Calculated properties

With PBEsol + Boltzmann transport, we obtain for fcc Ir(100) under a thin melt-quenched Al2O3 layer (layer of 51 atoms per nm², mean of 2 samples, 118 Å² surface cell) (remark: the same calculation in r2SCAN missed its lab check; a learned potential made the layer) a fraction of drift momentum lost in surface scattering, 1 - p (0 if specular) of 0.659 and a slope of film resistivity versus inverse thickness per surface, thick-film limit of 4.84 μΩ cm nm.
With PBEsol + Boltzmann transport, we obtain for Ta adatom on bcc W(110), one per surface cell (surface cell area 114 Å²) (remark: the same calculation in r2SCAN missed its lab check) a fraction of drift momentum lost in surface scattering, 1 - p (0 if specular) of 0.389, a Δρ·d per surface, thick-film limit, averaged over current directions of 5.22 μΩ cm nm, a surface-scattering contribution to the resistivity–thickness product per surface, thick-film limit, current along [001] of 6.39 μΩ cm nm, a surface-scattering contribution to the resistivity–thickness product per surface, thick-film limit, current along [11̄0] of 4.05 μΩ cm nm, an effective diffuse-scattering area per defect of 37.4 Å² and an excess ρ·t over the clean surface for a normalized defect density of 1 nm⁻² of 5.02 μΩ cm nm.
Calculations on fcc Ir(100) under a thin melt-quenched SiOCH layer (layer of 47 atoms per nm², mean of 2 samples, 118 Å² surface cell) with LAK + Boltzmann transport (remark: the same calculation in r2SCAN missed its lab check; a learned potential made the layer) yield a fraction of drift momentum lost in surface scattering, 1 - p (0 if specular) of 0.617 and a slope of film resistivity versus inverse thickness per surface, thick-film limit of 4.63 μΩ cm nm.
With LAK + Boltzmann transport, we obtain for a smooth, adsorbate-free (110)-oriented BCC Mo surface (p(1×1) cell) (remark: the same calculation in r2SCAN missed its lab check) a fraction of drift momentum lost in surface scattering, 1 - p (0 if specular) of 0.089, a Δρ·d per surface, thick-film limit, averaged over current directions of 0.97 μΩ cm nm, a surface-scattering contribution to the resistivity–thickness product per surface, thick-film limit, current along [001] of 1.28 μΩ cm nm, a surface-scattering contribution to the resistivity–thickness product per surface, thick-film limit, current along [11̄0] of 0.65 μΩ cm nm, a complement of the specularity parameter, 1 - p, before structural relaxation (0 for specular scattering) of 0.098 and a surface-scattering contribution to the resistivity–thickness product per surface, thick-film limit, for fully diffuse scattering (p = 0) of 10.89 μΩ cm nm.
With PBEsol + Boltzmann transport, we obtain for CsCl-type OsAl(110) capped with a thin melt-quenched SiO₂ layer (38×10¹⁸ atoms/m² layer, arithmetic mean of 2 samples, lateral supercell area 102 Å²) (remark: the same calculation in r2SCAN missed its lab check on pure metals; a learned potential made the layer; the bare face reconstructs in this cell) a fraction of drift momentum lost in surface scattering, 1 - p (0 if specular) of 0.797, a Δρ·d per surface, thick-film limit, averaged over current directions of 8.65 μΩ cm nm, a surface-scattering contribution to the resistivity–thickness product per surface, thick-film limit, current along [001] of 4.74 μΩ cm nm and a surface-scattering contribution to the resistivity–thickness product per surface, thick-film limit, current along [11̄0] of 12.58 μΩ cm nm.
With LAK + Boltzmann transport, we obtain for C1-structure NiSi₂(111) with Si termination and one S adatom per simulation cell (as-cut spacing of 0.78 Å from the top layer to the (Ni) layer below, A = 151 Å² per surface cell) (remark: the same calculation in r2SCAN missed its lab check on pure metals) a fraction of drift momentum lost in surface scattering, 1 - p (0 if specular) of 0.529, a slope of film resistivity versus inverse thickness per surface, thick-film limit of 16.58 μΩ cm nm, an effective diffuse-scattering area per defect of 2.9 Å² and an excess ρ·t over the clean surface for a normalized defect density of 1 nm⁻² of 0.90 μΩ cm nm.
Calculations on C54 TiSi2(001) with one adsorbed Ru atom per cell (157 Å² surface cell, with a the shortest axis and c the longest) with LAK + Boltzmann transport (remark: the same calculation in r2SCAN missed its lab check on pure metals; the bare face reconstructs in this cell; includes a change of the whole surface's reconstruction) yield a fraction of drift momentum lost in surface scattering, 1 - p (0 if specular) of 0.782, a Δρ·d per surface, thick-film limit, averaged over current directions of 12.79 μΩ cm nm, a surface-scattering contribution to the resistivity–thickness product per surface, thick-film limit, current along [100] of 13.90 μΩ cm nm, a surface-scattering contribution to the resistivity–thickness product per surface, thick-film limit, current along [010] of 11.67 μΩ cm nm, an effective diffuse-scattering area per defect of 81.4 Å² and an excess ρ·t over the clean surface for a normalized defect density of 1 nm⁻² of 13.32 μΩ cm nm.
Calculations on H-covered fcc Cu(111), 7.9 H atoms nm⁻², random deposition followed by annealing (averaged over 2 independent structures, in-plane cell area 89 Å²) with LAK + Boltzmann transport (remark: the same calculation in r2SCAN missed its lab check) yield a fraction of drift momentum lost in surface scattering, 1 - p (0 if specular) of 0.954 and a slope of film resistivity versus inverse thickness per surface, thick-film limit of 11.20 μΩ cm nm.
Calculations on L10 TiAl(111) roughened by a half-monolayer strip of its own atoms between two straight steps (steps about 14.8 Å apart, 83 Å² surface cell) with LAK + Boltzmann transport (remark: the same calculation in r2SCAN missed its lab check on pure metals; a lower electronic state was found but not used) yield a fraction of drift momentum lost in surface scattering, 1 - p (0 if specular) of 0.881, a Δρ·d per surface, thick-film limit, averaged over current directions of 16.06 μΩ cm nm, a thick-film resistivity increase times thickness per surface for current along [11̄0], parallel to the steps of 10.55 μΩ cm nm and a thickness times the resistivity added by one surface of a thick film, for current crossing the steps along [112̄] of 21.45 μΩ cm nm.
With PBEsol + SOC + Boltzmann transport, we obtain for Ti/Ir(111) (fcc) with one Ti adatom per cell (surface cell area 102 Å²) (remark: the same calculation in r2SCAN missed its lab check) a fraction of drift momentum lost in surface scattering, 1 - p (0 if specular) of 0.686, a slope of film resistivity versus inverse thickness per surface, thick-film limit of 4.27 μΩ cm nm, an effective diffuse-scattering area per defect of 19.5 Å² and an excess ρ·t over the clean surface for a normalized defect density of 1 nm⁻² of 1.22 μΩ cm nm.
With LAK + Boltzmann transport, we obtain for Pmmn Cu3Al(100) roughened by 0.5 monolayer of its own atoms on random lattice sites (mean of 2 samples, 92 Å² surface cell, with the a axis shorter than b) (remark: the same calculation in r2SCAN missed its lab check on pure metals) a fraction of drift momentum lost in surface scattering, 1 - p (0 if specular) of 0.685, a Δρ·d per surface, thick-film limit, averaged over current directions of 12.09 μΩ cm nm, a surface-scattering contribution to the resistivity–thickness product per surface, thick-film limit, current along [001] of 11.43 μΩ cm nm and a surface-scattering contribution to the resistivity–thickness product per surface, thick-film limit, current along [010] of 12.76 μΩ cm nm.
With LAK + Boltzmann transport, we obtain for clean Si-terminated RhSi(100) surface (MnP-type structure) (as-cut spacing of 1.01 Å from the top layer to the (Rh) layer below, primitive surface cell) (remark: the same calculation in r2SCAN missed its lab check on pure metals) a fraction of drift momentum lost in surface scattering, 1 - p (0 if specular) of 0.273, a Δρ·d per surface, thick-film limit, averaged over current directions of 6.66 μΩ cm nm, a surface-scattering contribution to the resistivity–thickness product per surface, thick-film limit, current along [010] of 3.08 μΩ cm nm, a surface-scattering contribution to the resistivity–thickness product per surface, thick-film limit, current along [001] of 10.27 μΩ cm nm, a complement of the specularity parameter, 1 - p, before structural relaxation (0 for specular scattering) of 0.186 and a surface-scattering contribution to the resistivity–thickness product per surface, thick-film limit, for fully diffuse scattering (p = 0) of 24.41 μΩ cm nm.
With r2SCAN + Boltzmann transport, we obtain for bcc Mo(100) roughened by 0.5 monolayer of its own atoms on random lattice sites and then under a thin melt-quenched MoO3 layer (43×10¹⁸ atoms/m² layer, arithmetic mean of 2 samples, lateral supercell area 159 Å²) (remark: this method missed its lab check; a learned potential made the layer; the bare face reconstructs in this cell; a lower electronic state was found but not used) a fraction of drift momentum lost in surface scattering, 1 - p (0 if specular) of 0.710 and a slope of film resistivity versus inverse thickness per surface, thick-film limit of 9.08 μΩ cm nm.
Calculations on Al-terminated θ-CuAl2(110) under a thin melt-quenched Ru layer (layer of 30 atoms per nm², mean of 2 samples, cut with its top layer 1.35 Å above the next (Al) layer, termination variant 1, 163 Å² surface cell) with PBEsol + Boltzmann transport (remark: the same calculation in r2SCAN missed its lab check on pure metals; a learned potential made the layer; so thin a layer can crystallize, which makes the result depend on the cell) yield a fraction of drift momentum lost in surface scattering, 1 - p (0 if specular) of 0.903, a Δρ·d per surface, thick-film limit, averaged over current directions of 11.28 μΩ cm nm, a surface-scattering contribution to the resistivity–thickness product per surface, thick-film limit, current along [001] of 10.73 μΩ cm nm and a surface-scattering contribution to the resistivity–thickness product per surface, thick-film limit, current along [11̄0] of 11.81 μΩ cm nm.
With r2SCAN + Boltzmann transport, we obtain for Os₂Al₃-type Ru₂Al₃(110) capped with a thin melt-quenched Al₂O₃ layer (51×10¹⁸ atoms/m² layer, arithmetic mean of 2 samples, lateral supercell area 155 Å²) (remark: this method missed its lab check on pure metals; a learned potential made the layer) a fraction of drift momentum lost in surface scattering, 1 - p (0 if specular) of 0.844, a Δρ·d per surface, thick-film limit, averaged over current directions of 42.98 μΩ cm nm, a surface-scattering contribution to the resistivity–thickness product per surface, thick-film limit, current along [11̄0] of 29.04 μΩ cm nm and a surface-scattering contribution to the resistivity–thickness product per surface, thick-film limit, current along [001] of 56.90 μΩ cm nm.
Calculations on Al-terminated θ-CuAl2(100) with a flat, clean surface (as-cut spacing of 1.09 Å from the top layer to the (Al) layer below, A = 115 Å² per surface cell) with PBEsol + Boltzmann transport (remark: the same calculation in r2SCAN missed its lab check on pure metals; the bare face reconstructs in this cell) yield a fraction of drift momentum lost in surface scattering, 1 - p (0 if specular) of 0.465, a Δρ·d per surface, thick-film limit, averaged over current directions of 6.57 μΩ cm nm, a surface-scattering contribution to the resistivity–thickness product per surface, thick-film limit, current along [001] of 5.17 μΩ cm nm, a surface-scattering contribution to the resistivity–thickness product per surface, thick-film limit, current along [010] of 7.94 μΩ cm nm, a complement of the specularity parameter, 1 - p, before structural relaxation (0 for specular scattering) of 0.356 and a surface-scattering contribution to the resistivity–thickness product per surface, thick-film limit, for fully diffuse scattering (p = 0) of 14.14 μΩ cm nm.